Calculated properties

When mobile holes (h⁺) in Ba₂HfTiO₆ in P4mm is calculated with r²SCAN with spin–orbit coupling, the thermopower at 600 K for a doping level of 1e+18 cm⁻³ is 724 uV/K, the thermopower at 600 K for a doping level of 1e+19 cm⁻³ is 526 uV/K, the thermopower at 600 K for a doping level of 1e+20 cm⁻³ is 329 uV/K and the thermopower at 600 K for a doping level of 1e+21 cm⁻³ is 144 uV/K.
When mobile holes (h⁺) in In(NH₃)(NH₂)F₂ in P2₁/c is calculated with HSE06 with spin–orbit coupling, the thermopower at 600 K for a doping level of 1e+18 cm⁻³ is 722 uV/K, the thermopower at 600 K for a doping level of 1e+19 cm⁻³ is 524 uV/K, the thermopower at 600 K for a doping level of 1e+20 cm⁻³ is 325 uV/K and the thermopower at 600 K for a doping level of 1e+21 cm⁻³ is 126 uV/K.
We ran r²SCAN with spin–orbit coupling on mobile holes (h⁺) in Ba₂TeSe₃ in Immm (remark: The undoped crystal's own electrons and holes change the coefficient by 10 μV/K or more up to 10²¹ per cm³ at 300 K, up to 10²¹ at 600 K and up to 10²¹ at 900 K, and the second set's often at heavier doping and lower temperature too. Those values, of which some even have their sign reversed, hang on the overlap, and on giving electrons and holes the same relaxation time. r2SCAN can close a real gap. HSE06 gives these bands no gap) and found that its thermopower at 600 K for a doping level of 1e+18 cm⁻³ is -1 uV/K, its thermopower at 600 K for a doping level of 1e+19 cm⁻³ is -1 uV/K, its thermopower at 600 K for a doping level of 1e+20 cm⁻³ is -2 uV/K and its thermopower at 600 K for a doping level of 1e+21 cm⁻³ is -10 uV/K.
When holes in KLi2As in Pmmn is calculated with HSE06 with spin–orbit coupling, the thermopower at 600 K for a doping level of 1e+18 cm⁻³ is 596 uV/K, the thermopower at 600 K for a doping level of 1e+19 cm⁻³ is 398 uV/K, the thermopower at 600 K for a doping level of 1e+20 cm⁻³ is 205 uV/K and the thermopower at 600 K for a doping level of 1e+21 cm⁻³ is 59 uV/K.
When holes in Zn4BeS5 in I-4m2 is calculated with r²SCAN with spin–orbit coupling, the thermopower at 600 K for a doping level of 1e+18 cm⁻³ is 641 uV/K, the thermopower at 600 K for a doping level of 1e+19 cm⁻³ is 443 uV/K, the thermopower at 600 K for a doping level of 1e+20 cm⁻³ is 252 uV/K and the thermopower at 600 K for a doping level of 1e+21 cm⁻³ is 100 uV/K.
We ran HSE06 hybrid DFT on mobile holes (h⁺) in DyMoB₄ in Pbam and found that its thermopower at 600 K for a doping level of 1e+18 cm⁻³ is 184 uV/K, its thermopower at 600 K for a doping level of 1e+19 cm⁻³ is 415 uV/K, its thermopower at 600 K for a doping level of 1e+20 cm⁻³ is 237 uV/K and its thermopower at 600 K for a doping level of 1e+21 cm⁻³ is 65 uV/K.
We ran HSE06 with spin–orbit coupling on mobile holes (h⁺) in Zr₃Pd₄Bi₂Sb₂ in I4̄2m and found that its thermopower at 600 K for a doping level of 1e+18 cm⁻³ is 543 uV/K, its thermopower at 600 K for a doping level of 1e+19 cm⁻³ is 407 uV/K, its thermopower at 600 K for a doping level of 1e+20 cm⁻³ is 215 uV/K and its thermopower at 600 K for a doping level of 1e+21 cm⁻³ is 80 uV/K.
When holes in C14H8Ag2N8 in P-1 is calculated with r²SCAN with spin–orbit coupling, the thermopower at 600 K for a doping level of 1e+18 cm⁻³ is 759 uV/K, the thermopower at 600 K for a doping level of 1e+19 cm⁻³ is 561 uV/K, the thermopower at 600 K for a doping level of 1e+20 cm⁻³ is 362 uV/K and the thermopower at 600 K for a doping level of 1e+21 cm⁻³ is 163 uV/K.
When mobile holes (h⁺) in K₂NaGaAs₂ in Ibam is calculated with HSE06 with spin–orbit coupling, the thermopower at 600 K for a doping level of 1e+18 cm⁻³ is 682 uV/K, the thermopower at 600 K for a doping level of 1e+19 cm⁻³ is 484 uV/K, the thermopower at 600 K for a doping level of 1e+20 cm⁻³ is 292 uV/K and the thermopower at 600 K for a doping level of 1e+21 cm⁻³ is 135 uV/K.
We ran HSE06 with spin–orbit coupling on conduction electrons in K₂CuP in Cmcm and found that its thermopower at 600 K for a doping level of 1e+18 cm⁻³ is -494 uV/K, its thermopower at 600 K for a doping level of 1e+19 cm⁻³ is -299 uV/K and its thermopower at 600 K for a doping level of 1e+20 cm⁻³ is -127 uV/K.
When holes in HfSnSi2O7 in C2 is calculated with HSE06 with spin–orbit coupling, the thermopower at 600 K for a doping level of 1e+18 cm⁻³ is 753 uV/K, the thermopower at 600 K for a doping level of 1e+19 cm⁻³ is 555 uV/K, the thermopower at 600 K for a doping level of 1e+20 cm⁻³ is 358 uV/K and the thermopower at 600 K for a doping level of 1e+21 cm⁻³ is 170 uV/K.
When mobile holes (h⁺) in LiHSO₄ in P2₁/c is calculated with r²SCAN with spin–orbit coupling (remark: The holes are so heavy that they may hop rather than move in bands, which the calculation assumes), the thermopower at 600 K for a doping level of 1e+18 cm⁻³ is 864 uV/K, the thermopower at 600 K for a doping level of 1e+19 cm⁻³ is 665 uV/K, the thermopower at 600 K for a doping level of 1e+20 cm⁻³ is 467 uV/K and the thermopower at 600 K for a doping level of 1e+21 cm⁻³ is 268 uV/K.
We ran r²SCAN with spin–orbit coupling on conduction electrons in rock salt YN (remark: The undoped crystal's own electrons and holes change the coefficient by 10 μV/K or more up to 10¹⁸ per cm³ at 600 K and up to 10¹⁹ at 900 K, and the second set's often at heavier doping and lower temperature too. Those values hang on the gap, and on giving electrons and holes the same relaxation time. r2SCAN usually makes a gap too narrow. HSE06 gives these bands a gap of 1.07 eV) and found that its thermopower at 600 K for a doping level of 1e+18 cm⁻³ is -493 uV/K, its thermopower at 600 K for a doping level of 1e+19 cm⁻³ is -331 uV/K, its thermopower at 600 K for a doping level of 1e+20 cm⁻³ is -151 uV/K and its thermopower at 600 K for a doping level of 1e+21 cm⁻³ is -45 uV/K.
We ran r²SCAN with spin–orbit coupling on mobile holes (h⁺) in K₂AgAs in Cmcm and found that its thermopower at 600 K for a doping level of 1e+18 cm⁻³ is 768 uV/K, its thermopower at 600 K for a doping level of 1e+19 cm⁻³ is 570 uV/K, its thermopower at 600 K for a doping level of 1e+20 cm⁻³ is 373 uV/K and its thermopower at 600 K for a doping level of 1e+21 cm⁻³ is 183 uV/K.
We ran HSE06 with spin–orbit coupling on mobile holes (h⁺) in Sr(OH)I in Pnma and found that its thermopower at 600 K for a doping level of 1e+18 cm⁻³ is 734 uV/K, its thermopower at 600 K for a doping level of 1e+19 cm⁻³ is 536 uV/K, its thermopower at 600 K for a doping level of 1e+20 cm⁻³ is 338 uV/K and its thermopower at 600 K for a doping level of 1e+21 cm⁻³ is 143 uV/K.
When electrons in CuAu-ordered Ga2AsP in P-4m2 is calculated with HSE06 with spin–orbit coupling, the thermopower at 600 K for a doping level of 1e+18 cm⁻³ is -543 uV/K, the thermopower at 600 K for a doping level of 1e+19 cm⁻³ is -354 uV/K, the thermopower at 600 K for a doping level of 1e+20 cm⁻³ is -207 uV/K and the thermopower at 600 K for a doping level of 1e+21 cm⁻³ is -91 uV/K.
We ran r²SCAN with spin–orbit coupling on mobile holes (h⁺) in ZnC₄N₆ in Pnma (remark: The holes are so heavy that they may hop rather than move in bands, which the calculation assumes) and found that its thermopower at 600 K for a doping level of 1e+18 cm⁻³ is 840 uV/K, its thermopower at 600 K for a doping level of 1e+19 cm⁻³ is 641 uV/K, its thermopower at 600 K for a doping level of 1e+20 cm⁻³ is 443 uV/K and its thermopower at 600 K for a doping level of 1e+21 cm⁻³ is 242 uV/K.
We ran r²SCAN with spin–orbit coupling on mobile holes (h⁺) in Zr₃GeO₈ in I4̄2m and found that its thermopower at 600 K for a doping level of 1e+18 cm⁻³ is 815 uV/K, its thermopower at 600 K for a doping level of 1e+19 cm⁻³ is 616 uV/K, its thermopower at 600 K for a doping level of 1e+20 cm⁻³ is 419 uV/K and its thermopower at 600 K for a doping level of 1e+21 cm⁻³ is 230 uV/K.
When conduction electrons in SrCa(O₂)₂ in C2/m is calculated with r²SCAN with spin–orbit coupling, the thermopower at 600 K for a doping level of 1e+18 cm⁻³ is -706 uV/K, the thermopower at 600 K for a doping level of 1e+19 cm⁻³ is -508 uV/K, the thermopower at 600 K for a doping level of 1e+20 cm⁻³ is -310 uV/K and the thermopower at 600 K for a doping level of 1e+21 cm⁻³ is -120 uV/K.
When mobile holes (h⁺) in Zn₂Si₂SbAs₃ in C2 is calculated with r²SCAN with spin–orbit coupling (remark: The undoped crystal's own electrons and holes change the coefficient by 10 μV/K or more up to 10¹⁸ per cm³ at 900 K, and the second set's often at heavier doping and lower temperature too. Those values hang on the gap, and on giving electrons and holes the same relaxation time. r2SCAN usually makes a gap too narrow. HSE06 gives these bands a gap of 1.29 eV), the thermopower at 600 K for a doping level of 1e+18 cm⁻³ is 537 uV/K, the thermopower at 600 K for a doping level of 1e+19 cm⁻³ is 345 uV/K, the thermopower at 600 K for a doping level of 1e+20 cm⁻³ is 181 uV/K and the thermopower at 600 K for a doping level of 1e+21 cm⁻³ is 80 uV/K.
When conduction electrons in Ba₂Te₃ in P1̄ is calculated with HSE06 with spin–orbit coupling, the thermopower at 600 K for a doping level of 1e+18 cm⁻³ is -590 uV/K, the thermopower at 600 K for a doping level of 1e+19 cm⁻³ is -393 uV/K, the thermopower at 600 K for a doping level of 1e+20 cm⁻³ is -204 uV/K and the thermopower at 600 K for a doping level of 1e+21 cm⁻³ is -70 uV/K.
We ran HSE06 with spin–orbit coupling on mobile holes (h⁺) in wurtzite BeO in P6₃mc and found that its thermopower at 600 K for a doping level of 1e+18 cm⁻³ is 750 uV/K, its thermopower at 600 K for a doping level of 1e+19 cm⁻³ is 552 uV/K, its thermopower at 600 K for a doping level of 1e+20 cm⁻³ is 357 uV/K and its thermopower at 600 K for a doping level of 1e+21 cm⁻³ is 180 uV/K.
When conduction electrons in HfZr₂Pd₄As₄ in Pm is calculated with HSE06 with spin–orbit coupling, the thermopower at 600 K for a doping level of 1e+18 cm⁻³ is -2 uV/K, the thermopower at 600 K for a doping level of 1e+19 cm⁻³ is -3 uV/K, the thermopower at 600 K for a doping level of 1e+20 cm⁻³ is -8 uV/K and the thermopower at 600 K for a doping level of 1e+21 cm⁻³ is -26 uV/K.
We ran HSE06 with spin–orbit coupling on conduction electrons in ZnSbF₇ in Imma and found that its thermopower at 600 K for a doping level of 1e+18 cm⁻³ is -540 uV/K, its thermopower at 600 K for a doping level of 1e+19 cm⁻³ is -343 uV/K, its thermopower at 600 K for a doping level of 1e+20 cm⁻³ is -160 uV/K and its thermopower at 600 K for a doping level of 1e+21 cm⁻³ is -46 uV/K.
We ran r²SCAN with spin–orbit coupling on electrons in ZnAl2S4 in Fd-3m and found that its thermopower at 600 K for a doping level of 1e+18 cm⁻³ is -579 uV/K, its thermopower at 600 K for a doping level of 1e+19 cm⁻³ is -382 uV/K, its thermopower at 600 K for a doping level of 1e+20 cm⁻³ is -196 uV/K and its thermopower at 600 K for a doping level of 1e+21 cm⁻³ is -67 uV/K.
We ran r²SCAN with spin–orbit coupling on electrons in LiAg3O2 in Ibam (remark: The undoped crystal's own electrons and holes change the coefficient by 10 μV/K or more up to 10¹⁸ per cm³ at 900 K, and the second set's often at heavier doping and lower temperature too. Those values hang on the gap, and on giving electrons and holes the same relaxation time. r2SCAN usually makes a gap too narrow. HSE06 gives these bands a gap of 1.83 eV) and found that its thermopower at 600 K for a doping level of 1e+18 cm⁻³ is -599 uV/K, its thermopower at 600 K for a doping level of 1e+19 cm⁻³ is -401 uV/K, its thermopower at 600 K for a doping level of 1e+20 cm⁻³ is -210 uV/K and its thermopower at 600 K for a doping level of 1e+21 cm⁻³ is -66 uV/K.
We ran r²SCAN with spin–orbit coupling on conduction electrons in CsBO₂ in R3̄c and found that its thermopower at 600 K for a doping level of 1e+18 cm⁻³ is -504 uV/K, its thermopower at 600 K for a doping level of 1e+19 cm⁻³ is -308 uV/K and its thermopower at 600 K for a doping level of 1e+20 cm⁻³ is -132 uV/K.
We ran HSE06 with spin–orbit coupling on mobile holes (h⁺) in TeSe₂ in C2 and found that its thermopower at 600 K for a doping level of 1e+18 cm⁻³ is 634 uV/K, its thermopower at 600 K for a doping level of 1e+19 cm⁻³ is 437 uV/K, its thermopower at 600 K for a doping level of 1e+20 cm⁻³ is 249 uV/K and its thermopower at 600 K for a doping level of 1e+21 cm⁻³ is 87 uV/K.
We ran r²SCAN with spin–orbit coupling on mobile holes (h⁺) in InSbS₄ in P2/m (remark: The undoped crystal's own electrons and holes change the coefficient by 10 μV/K or more up to 10¹⁸ per cm³ at 600 K and up to 10¹⁹ at 900 K, and the second set's often at heavier doping and lower temperature too. Those values, of which some even have their sign reversed, hang on the gap, and on giving electrons and holes the same relaxation time. r2SCAN usually makes a gap too narrow. HSE06 gives these bands a gap of 1.13 eV) and found that its thermopower at 600 K for a doping level of 1e+18 cm⁻³ is 436 uV/K, its thermopower at 600 K for a doping level of 1e+19 cm⁻³ is 442 uV/K, its thermopower at 600 K for a doping level of 1e+20 cm⁻³ is 253 uV/K and its thermopower at 600 K for a doping level of 1e+21 cm⁻³ is 112 uV/K.
We ran HSE06 with spin–orbit coupling on conduction electrons in CsClO₃ in R3m and found that its thermopower at 600 K for a doping level of 1e+18 cm⁻³ is -692 uV/K, its thermopower at 600 K for a doping level of 1e+19 cm⁻³ is -494 uV/K, its thermopower at 600 K for a doping level of 1e+20 cm⁻³ is -300 uV/K and its thermopower at 600 K for a doping level of 1e+21 cm⁻³ is -132 uV/K.
We ran HSE06 with spin–orbit coupling on mobile holes (h⁺) in KNaGeO₃ in Pna2₁ (remark: The holes are so heavy that they may hop rather than move in bands, which the calculation assumes) and found that its thermopower at 600 K for a doping level of 1e+18 cm⁻³ is 814 uV/K, its thermopower at 600 K for a doping level of 1e+19 cm⁻³ is 616 uV/K, its thermopower at 600 K for a doping level of 1e+20 cm⁻³ is 417 uV/K and its thermopower at 600 K for a doping level of 1e+21 cm⁻³ is 217 uV/K.
We ran r²SCAN with spin–orbit coupling on conduction electrons in WMo₂Se₆ in P3m1 (remark: The undoped crystal's own electrons and holes change the coefficient by 10 μV/K or more up to 10¹⁸ per cm³ at 900 K, and the second set's often at heavier doping and lower temperature too. Those values hang on the gap, and on giving electrons and holes the same relaxation time. r2SCAN usually makes a gap too narrow. HSE06 gives these bands a gap of 1.31 eV) and found that its thermopower at 600 K for a doping level of 1e+18 cm⁻³ is -698 uV/K, its thermopower at 600 K for a doping level of 1e+19 cm⁻³ is -500 uV/K, its thermopower at 600 K for a doping level of 1e+20 cm⁻³ is -305 uV/K and its thermopower at 600 K for a doping level of 1e+21 cm⁻³ is -128 uV/K.